Calculations on a (010) slab of YNbN₂O (Pmc2₁) (12.3 Å film) with MACE-MPA-0 (machine-learned potential) yield a surface energy per unit area of 1.0 J/m^2.
With DFT (LDA), we obtain for a (001) slab of Sn₄S₅ (I4/m) (5.5 Å film) (remark: doubtful: it includes the strain energy of another functional's geometry) a surface energy per unit area of 0.3 J/m^2.
With r2SCAN+SOC, we obtain for a (101̄1) slab of AlB2-type ZrB₂ (10.8 Å film) a surface energy per unit area of 3.0 J/m^2.
With optB88-vdW, we obtain for a (010) slab of Mo₂C (Pnnm) (5.2 Å film) (remark: doubtful: it includes the strain energy of another functional's geometry) a surface energy per unit area of 3.2 J/m^2.
With DFT-PBEsol, we obtain for the (11-20) surface of CaMg2S3 (P-3m1) (9.4 Å film) a surface energy per unit area of 1.0 J/m^2.
Calculations on a (112̄0) slab of RbLiTeCl₆ (P312) (9.9 Å film) with DFT (r2SCAN) yield a surface energy per unit area of 0.2 J/m^2.
Calculations on a (112̄0) slab of InAuCuBi (P3m1) (4.3 Å film) with DFT (r2SCAN) yield a surface energy per unit area of 0.7 J/m^2.
Calculations on a (100) slab of Cd₅SeTe₄ (I4̄m2) (9.1 Å film) with PBEsol+D3 (remark: doubtful: it includes the strain energy of another functional's geometry) yield a surface energy per unit area of 0.4 J/m^2.
With DFT (r2SCAN), we obtain for a (101̄1) slab of Co₅Ge₃ (P6₃/mcm) (9.3 Å film) a surface energy per unit area of 1.5 J/m^2.
Calculations on the (110) surface of SrTl (Pm-3m) (17.0 Å film) with hybrid DFT (HSE06) (remark: doubtful: it includes the strain energy of another functional's geometry) yield a surface energy per unit area of 0.5 J/m^2.
With DFT (r2SCAN), we obtain for a (112̄0) slab of BaPtAl₂ (R3m) (10.9 Å film) a surface energy per unit area of 0.9 J/m^2.
With DFT (r2SCAN), we obtain for a (001) slab of Fe₂Pd₈Al (C2/m) (5.8 Å film) a surface energy per unit area of 1.8 J/m^2.
With hybrid DFT (HSE06), we obtain for a (010) slab of KGeF₂Cl (P2₁/m) (8.8 Å film) a surface energy per unit area of 0.1 J/m^2.
With hybrid DFT (HSE06), we obtain for a (100) slab of CsAlTe₂ (I4/mcm) (13.4 Å film) a surface energy per unit area of 0.2 J/m^2.
Calculations on the (001) surface of Au3CuIn (P21/c) (4.2 Å film) with hybrid DFT (HSE06) (remark: doubtful: it includes the strain energy of another functional's geometry) yield a surface energy per unit area of 0.8 J/m^2.
With DFT (LDA), we obtain for a (100) slab of CuInSn (P4/nmm) (11.2 Å film) (remark: doubtful: it includes the strain energy of another functional's geometry) a surface energy per unit area of 0.8 J/m^2.